barium diuranate [I4$_{1}$/amd]
functional: r²SCAN+U
average volume per atom: 15.4 Å³ per atom

As1 Br1 Cl4 Cs2 [Cm]
functional: r²SCAN+rVV10
magnetization M: 0.00 μB per atom

CoFeVO5 [C2/c], transition: Néel
functional: r²SCAN+U fit to orders, Monte Carlo
Néel point from a spin-model fit to magnetic orders: 216 K

Lu1 O1 Ta1 Te2 [R$\bar{3}$m]
functional: r²SCAN+rVV10
average volume per atom: 21.4 Å³ per atom

F3 Fe1 Na4 O2 [P3m1]
functional: r²SCAN+U
mass per unit volume: 3.48 g/cm3
decomposition energy (negative if stable): 27 meV per atom

La1 Sn2 [I4$_{1}$/amd]
functional: PBE
magnetization M: 0.00 μB per atom

EuIn2 [Cmmm]
functional: PBE
mass per unit volume: 7.52 g/cm3
decomposition energy (negative if stable): 103 meV per atom
atomisation energy per atom: 2.59 eV atom⁻¹
D(E$_{F}$): 0.83 per eV per atom

RbSbS2 [P-1]
functional: HSE06
calculated E$_{gap}$: 2.69 eV